Simulation summary

crystal; case; method; remark; Ti-N distance at the transition state (a bond that the reaction breaks) [Å]; lower bound on the transition state's imaginary frequency [cm-1]
adsorbate-free Pd(111); reaction Ti(NMe2)4 → Ti(NMe2)3* + NMe2* (dissociative adsorption), 1.05 nm² cell; r²SCAN+rVV10; "crowded by its periodic images; r2SCAN+rVV10's magnetism here may be an artefact; the saddle may be that of another motion"; 3.68; 49